First-principles data

r2SCAN predicts that Ba$_6$N$_3$Br$_2$F (#164) has a heat of formation of -1.62 eV atom⁻¹. r²SCAN+U predicts that Ca$_2$Ni$_3$O$_8$ (#12) has a G of 61 GPa and an E-modulus of 161 GPa. r²SCAN+rVV10 predicts that the (101) surface of BaCdS2 (Pnma) has an ionization potential (IP) of 4.87 eV. r²SCAN+rVV10 predicts that Heusler ScPd$_2$In has a V/N of 17.2 A^3/atom.